- Sn₂(OH)₂Cl₆·5H₂O (C2/c, monoclinic): r²SCAN+rVV10 nearest-neighbour bond length d(O–H) 0.97 angstrom, nearest-neighbour bond length d(Sn–O) 2.08 angstrom, nearest-neighbour bond length d(H–Cl) 2.31 angstrom, nearest-neighbour bond length d(Sn–Cl) 2.37 angstrom
- ZrRhGa (Pnma): DFT-r2SCAN nearest-neighbour bond length d(Rh–Ga) 2.49 angstrom, nearest-neighbour bond length d(Zr–Ga) 2.87 angstrom
- BaNi₂S₄ (P2₁/m, monoclinic): DFT-r2SCAN nearest-neighbour spacing d(S–S) 2.11 angstrom, nearest-neighbour bond length d(Ni–S) 2.19 angstrom, nearest-neighbour bond length d(Ba–S) 3.17 angstrom
- BaHfSb₂ (R3̄m, rhombohedral): r²SCAN+rVV10 nearest-neighbour bond length d(Hf–Sb) 2.95 angstrom, nearest-neighbour bond length d(Ba–Sb) 3.43 angstrom
- Bi₂InTe₄ (R3̄m, rhombohedral): r²SCAN+rVV10 nearest-neighbour bond length d(Bi–Te) 3.06 angstrom, nearest-neighbour bond length d(In–Te) 3.08 angstrom
- Ti4Mo2C3As3 (C2/c): DFT-r2SCAN nearest-neighbour bond length d(Mo–C) 2.10 angstrom, nearest-neighbour bond length d(Ti–C) 2.14 angstrom, nearest-neighbour bond length d(Ti–As) 2.58 angstrom
- MgNi₇P₂ (I4/mmm, tetragonal): DFT-r2SCAN nearest-neighbour bond length d(Ni–P) 2.18 angstrom, nearest-neighbour bond length d(Mg–Ni) 2.56 angstrom
- MgTa₃B₈ (P6/mmm, hexagonal): DFT-r2SCAN nearest-neighbour spacing d(B–B) 1.77 angstrom, nearest-neighbour bond length d(Ta–B) 2.40 angstrom, nearest-neighbour bond length d(Mg–B) 2.52 angstrom
- HfFe4Al (F-43m): DFT-r2SCAN nearest-neighbour spacing d(Fe–Fe) 2.41 angstrom, nearest-neighbour bond length d(Fe–Al) 2.84 angstrom, nearest-neighbour bond length d(Hf–Fe) 2.84 angstrom
- Y₂PtAuAl₄ (Amm2, orthorhombic): DFT-r2SCAN nearest-neighbour bond length d(Pt–Al) 2.58 angstrom, nearest-neighbour bond length d(Au–Al) 2.62 angstrom, nearest-neighbour bond length d(Y–Pt) 2.91 angstrom, nearest-neighbour bond length d(Y–Au) 2.93 angstrom
- SrMgCuGe2 (I-4m2): DFT-r2SCAN nearest-neighbour spacing d(Ge–Ge) 2.53 angstrom, nearest-neighbour bond length d(Cu–Ge) 2.63 angstrom, nearest-neighbour bond length d(Mg–Ge) 2.63 angstrom, nearest-neighbour bond length d(Sr–Ge) 3.31 angstrom
- La₂Mg₃Zn₃ (R3m, rhombohedral): DFT-r2SCAN nearest-neighbour bond length d(Mg–Zn) 2.98 angstrom, nearest-neighbour bond length d(La–Zn) 3.01 angstrom, nearest-neighbour spacing d(Mg–Mg) 3.11 angstrom
- PdH₂S₄O₁₄ (P2₁/c, monoclinic): r²SCAN+rVV10 nearest-neighbour bond length d(H–O) 1.01 angstrom, nearest-neighbour bond length d(S–O) 1.42 angstrom, nearest-neighbour bond length d(Pd–O) 2.20 angstrom
- Tl₃Sc₂CrTe₆ (C2/m, monoclinic): r²SCAN+rVV10 nearest-neighbour bond length d(Cr–Te) 2.80 angstrom, nearest-neighbour bond length d(Sc–Te) 2.93 angstrom, nearest-neighbour bond length d(Tl–Te) 3.38 angstrom
- NiCu2Al6 (Immm): DFT-r2SCAN nearest-neighbour bond length d(Ni–Al) 2.42 angstrom, nearest-neighbour bond length d(Cu–Al) 2.48 angstrom
- NiIr₂Te₄ (Fd3̄m, cubic): DFT-r2SCAN nearest-neighbour bond length d(Ni–Te) 2.47 angstrom, nearest-neighbour bond length d(Ir–Te) 2.66 angstrom
- TlZrS2Cl (P21/m): r²SCAN+rVV10 nearest-neighbour bond length d(Zr–Cl) 2.46 angstrom, nearest-neighbour bond length d(Zr–S) 2.52 angstrom, nearest-neighbour bond length d(Tl–Cl) 3.19 angstrom
- Sr₂AmSbO₆ (P2₁/c, monoclinic): DFT-r2SCAN nearest-neighbour bond length d(Sb–O) 2.00 angstrom, nearest-neighbour bond length d(Am–O) 2.31 angstrom, nearest-neighbour bond length d(Sr–O) 2.53 angstrom
- Ca₂Fe(PO₄)₂·4H₂O (P1̄, triclinic): r²SCAN+U nearest-neighbour bond length d(H–O) 0.99 angstrom, nearest-neighbour bond length d(P–O) 1.53 angstrom, nearest-neighbour bond length d(Fe–O) 2.03 angstrom, nearest-neighbour bond length d(Ca–O) 2.31 angstrom
- CaScGaS₄ (Imma, orthorhombic): DFT-r2SCAN nearest-neighbour bond length d(Ga–S) 2.28 angstrom, nearest-neighbour bond length d(Sc–S) 2.57 angstrom, nearest-neighbour bond length d(Ca–S) 2.73 angstrom
- Cs3Pm2TbSe6 (C2/m): r²SCAN+rVV10 nearest-neighbour bond length d(Tb–Se) 2.90 angstrom, nearest-neighbour bond length d(Pm–Se) 2.95 angstrom, nearest-neighbour bond length d(Cs–Se) 3.56 angstrom
- Na₂CaVCl₆ (R3, rhombohedral): r²SCAN+U nearest-neighbour bond length d(V–Cl) 2.53 angstrom, nearest-neighbour bond length d(Ca–Cl) 2.70 angstrom, nearest-neighbour bond length d(Na–Cl) 2.72 angstrom
- CaLa₄Si₃O₁₃ (P6₃, hexagonal): DFT-r2SCAN nearest-neighbour bond length d(Si–O) 1.62 angstrom, nearest-neighbour bond length d(La–O) 2.32 angstrom, nearest-neighbour bond length d(Ca–O) 2.37 angstrom
- YMg3Cu (I4mm): DFT-r2SCAN nearest-neighbour bond length d(Mg–Cu) 2.59 angstrom, nearest-neighbour bond length d(Y–Cu) 3.07 angstrom
- Na₃Y₂PuTe₆ (C2/m, monoclinic): r²SCAN+rVV10 nearest-neighbour bond length d(Y–Te) 3.09 angstrom, nearest-neighbour bond length d(Pu–Te) 3.13 angstrom, nearest-neighbour bond length d(Na–Te) 3.19 angstrom
- TlI₂Br₆ (C2/c, monoclinic): r²SCAN+rVV10 nearest-neighbour bond length d(I–Br) 2.57 angstrom, nearest-neighbour bond length d(Tl–Br) 2.65 angstrom
- CaAg₄Al₆ (P6̄m2, hexagonal): DFT-r2SCAN nearest-neighbour bond length d(Ag–Al) 2.61 angstrom, nearest-neighbour bond length d(Ca–Ag) 3.34 angstrom
- Ca₃Y₅Se₈ (R3̄m, rhombohedral): DFT-r2SCAN nearest-neighbour bond length d(Y–Se) 2.89 angstrom, nearest-neighbour bond length d(Ca–Se) 2.91 angstrom
- Ca₂PdAg (P2₁/m, monoclinic): DFT-r2SCAN nearest-neighbour bond length d(Pd–Ag) 2.79 angstrom, nearest-neighbour bond length d(Ca–Pd) 3.07 angstrom
- Fe₂Ni₄Al₂₇ (P1, triclinic): DFT-r2SCAN nearest-neighbour bond length d(Fe–Al) 2.35 angstrom, nearest-neighbour bond length d(Ni–Al) 2.39 angstrom
- ZnP (P1̄, triclinic): DFT-r2SCAN nearest-neighbour spacing d(P–P) 2.25 angstrom, nearest-neighbour bond length d(Zn–P) 2.35 angstrom
- RhIn₅ (I4/mcm, tetragonal): DFT-r2SCAN nearest-neighbour bond length d(Rh–In) 2.69 angstrom